Computed values

When a substitutional aluminum impurity at the tin site (site 1 of 9) in Sn9Si (No. 160) (dopant: Al, 11.1%) is calculated with PBE+D3(BJ), the density of states within about 0.4 eV of the Fermi energy is 0.254 states/eV per atom.
When WMoN2 (No. 156) is calculated with PBE, the density of states within about 0.4 eV of the Fermi energy is 0.700 states/eV per atom.
We ran PBE on Ta3NbV2N6 (No. 150) (remark: doubtful) and found that its density of states within about 0.4 eV of the Fermi energy is 0.214 states/eV per atom.
When a neutral silicon vacancy (site 3 of 4) in TiNbSi4 (No. 38) (30-atom supercell) is calculated with PBE, the density of states within about 0.4 eV of the Fermi energy is 0.334 states/eV per atom.
We ran PBEsol on a substitutional zirconium impurity at the hafnium site (next to 5 C and 1 N) in Hf6C5N (No. 12) (dopant: Zr, 16.7%) and found that its density of states within about 0.4 eV of the Fermi energy is 0.151 states/eV per atom.
We ran PBEsol on Nb2CrMnP2 (No. 31) and found that its density of states within about 0.4 eV of the Fermi energy is 0.742 states/eV per atom, its DOS spin polarization near EF is -16.26 % and its maximum site-projected spin moment is 1.554 μB.
We ran PBE+D3(BJ) on a neutral sulfur vacancy (site 2 of 5) in Hf2TaS5Se (No. 156) (36-atom supercell) and found that its density of states within about 0.4 eV of the Fermi energy is 0.374 states/eV per atom.
When a substitutional silver impurity at the gold site (site 2 of 3) in Au3Cu3Sn5Bi (No. 156) (dopant: Ag, 16.7%) is calculated with WC, the density of states within about 0.4 eV of the Fermi energy is 0.376 states/eV per atom.
When a substitutional gallium impurity at the magnesium site in MgCu3S2Se2 (No. 156) (1-in-4 replacement) is calculated with r2SCAN+SOC, the density of states within about 0.4 eV of the Fermi energy is 0.568 states/eV per atom.
We ran BLYP on CaCu5-type lanthanum pentanickel and found that its density of states within about 0.4 eV of the Fermi energy is 1.086 states/eV per atom, its DOS spin polarization near EF is -34.11 % and its maximum site-projected spin moment is 0.333 μB.
We ran PBE+D3(BJ) on a substitutional antimony impurity at the arsenic site (site 3 of 8) in As4P (No. 8) (1-in-24 replacement) and found that its density of states within about 0.4 eV of the Fermi energy is 0.150 states/eV per atom.
When Co3PdSi4 (No. 146) is calculated with r2SCAN (remark: doubtful), the density of states within about 0.4 eV of the Fermi energy is 0.342 states/eV per atom.
When AuCuSn2 (No. 164) is calculated with PBE (remark: doubtful: the average over energy may be far from the value at the Fermi level itself, and can even change the other way), the density of states within about 0.4 eV of the Fermi energy is 0.332 states/eV per atom.
When iron (No. 69) (ε_biaxial = -1.2%, strain plane (110)) is calculated with LDA, the density of states within about 0.4 eV of the Fermi energy is 1.388 states/eV per atom and the maximum site-projected spin moment is 1.265 μB. When unstrained Fe (γ (fcc)) is measured, the ordered moment is 0.7 μB (for Fe, precipitates in fcc copper, 1.5-4.6 K, neutron diffraction).
We ran PBE on Pt6NiPdSi8 (No. 6) and found that its density of states within about 0.4 eV of the Fermi energy is 0.271 states/eV per atom and its mixing energy relative to Pt3NiSi4 and Pt3PdSi4 in the Pmc21 structure is 1.426 meV atom⁻¹.
We ran rev-vdW-DF2 on a neutral sulfur-on-palladium antisite in orthorhombic palladium disulfide (24-atom supercell) and found that its density of states within about 0.4 eV of the Fermi energy is 0.174 states/eV per atom.
We ran PBEsol on a substitutional phosphorus impurity at the tin site in GeSi2C2Sn (No. 119) (1-in-5 replacement) and found that its density of states within about 0.4 eV of the Fermi energy is 0.137 states/eV per atom.
We ran PBEsol on Hf3ZrN4 (No. 221) and found that its density of states within about 0.4 eV of the Fermi energy is 0.309 states/eV per atom, its modulus of rigidity (Hill average) is 167.2 GPa, its aggregate Young's modulus Y (VRH) is 420.2 GPa, its largest normal-mode wavenumber at the simulation cell's Brillouin-zone center is 534.0 cm^-1, its mixing energy relative to ZrN and HfN in the Fm-3m structure is 2.161 meV atom⁻¹ and its Poisson's ratio νH in the Hill approximation is 0.256.
When copper gallium sulfide (No. 31) is calculated with LDA, the density of states within about 0.4 eV of the Fermi energy is 0.059 states/eV per atom.
We ran PBE on a neutral scandium-on-platinum antisite in CaScPt4 (No. 216) (24-atom supercell) and found that its density of states within about 0.4 eV of the Fermi energy is 0.617 states/eV per atom.
When HfZrTi6Si8 (No. 65) is calculated with LDA, the density of states within about 0.4 eV of the Fermi energy is 0.569 states/eV per atom.
We ran PBE on a substitutional zinc impurity at the germanium site in TiVSiGe (No. 6) (at a (010) biaxial strain of -0.8% (ordered structure's axes), site fraction 1/6) and found that its density of states within about 0.4 eV of the Fermi energy is 0.680 states/eV per atom.
When TiIrO4 (Cmmm) is calculated with vdW-DF-cx, the density of states within about 0.4 eV of the Fermi energy is 0.358 states/eV per atom.
We ran r2SCAN on a neutral Mo-on-Nb antisite (site 2 of 2) in Nb2Mo4IrPt (Pm) (32-atom cell) and found that its density of states within about 0.4 eV of the Fermi energy is 0.971 states/eV per atom.